With PBEsol, we obtain for W3HfSe6Te2 (P-6m2) (remark: doubtful: it includes the strain energy of another functional's geometry) an enthalpy of formation of -0.6 eV/atom.

With SevenNet-l3i5 (machine-learned potential), we obtain for orthorhombic CoPtPdZn (Pmm2) an enthalpy of formation of -0.2 eV/atom.

With LDA, we obtain for rhombohedral Hf2V2N3 (R3m) (remark: doubtful: it includes the strain energy of another functional's geometry) an enthalpy of formation of -1.6 eV/atom.

Calculations on monoclinic MgSc6HfO12 (C2) with LDA (remark: doubtful: it includes the strain energy of another functional's geometry) yield an enthalpy of formation of -3.6 eV/atom.

Calculations on trigonal ordered Si1.5Ge0.5C (P3m1) with LDA (remark: doubtful: it includes the strain energy of another functional's geometry) yield an enthalpy of formation of 0.2 eV/atom.

Calculations on trigonal TaHfC (P3m1) with MACE-MPA-0 (machine-learned potential) yield an enthalpy of formation of -0.7 eV/atom.

With PBE+D3(BJ), we obtain for trigonal ordered Hf0.6Zr0.4Se1.2Te0.8 (P3m1) an enthalpy of formation of -1.1 eV/atom.

Calculations on CuPt-ordered InGaP2 (R3m) with revPBE (remark: doubtful: it includes the strain energy of another functional's geometry) yield an enthalpy of formation of -0.3 eV/atom.

Calculations on tetragonal LiLaW2O8 (I-4) with PBE (remark: doubtful: it includes the strain energy of another functional's geometry) yield an enthalpy of formation of -2.5 eV/atom.

Calculations on orthorhombic ordered Ba0.5Ca0.5RuO3 (Imm2) with SevenNet-0 (machine-learned potential) yield an enthalpy of formation of -1.8 eV/atom.

Calculations on monoclinic WCr3O12 (Pm) with r²SCAN+rVV10 (remark: doubtful: it includes the strain energy of another functional's geometry) yield an enthalpy of formation of -1.7 eV/atom.

With PBEsol, we obtain for tetragonal NbRu (P4/mmm) an enthalpy of formation of -0.2 eV/atom.

Calculations on orthorhombic TiMoCSn (Pmm2) with PBE yield an enthalpy of formation of 0.8 eV/atom.

With MS2, we obtain for Ba2TiTaO6 (P4/mmm) (remark: doubtful: it includes the strain energy of another functional's geometry) an enthalpy of formation of -3.2 eV/atom.

In experiments on PbTe (NaCl type, Fm-3m), the formation enthalpy is -16.5 kcal/mol (298 K). With r²SCAN+rVV10, we obtain for PbTe (Pm-3m) an enthalpy of formation of -0.3 eV/atom.

Calculations on monoclinic ordered Hf0.5Zr0.5SSe (C2) with PW91 (remark: doubtful: it includes the strain energy of another functional's geometry) yield an enthalpy of formation of -1.2 eV/atom.

With r2SCAN, we obtain for monoclinic CoPdSi2 (P21) an enthalpy of formation of -0.3 eV/atom.

With PET-OMat-S (machine-learned potential), we obtain for monoclinic Ba4Y2ScAlSe10 (Cm) an enthalpy of formation of -1.8 eV/atom.

Calculations on orthorhombic Sr3HfSn2S9 (Cmmm) with r2SCAN yield an enthalpy of formation of -1.3 eV/atom.

With PBE, we obtain for SrNi2As2 (P4/nmm) an enthalpy of formation of -0.6 eV/atom.

Calculations on orthorhombic ordered Hf0.5Ti0.5Ge (Cmmm) with PBE yield an enthalpy of formation of -0.5 eV/atom.

Calculations on monoclinic ordered HfS1.25Te0.25Se0.5 (Cm) with PBE (remark: doubtful: it includes the strain energy of another functional's geometry) yield an enthalpy of formation of -1.4 eV/atom.

Calculations on tetragonal Sr2SnRuO6 (I4/m) with MACE-MPA-0 (machine-learned potential) yield an enthalpy of formation of -2.1 eV/atom.

With r2SCAN, we obtain for orthorhombic ordered Ta0.5Nb0.5P (Imm2) an enthalpy of formation of -1.1 eV/atom.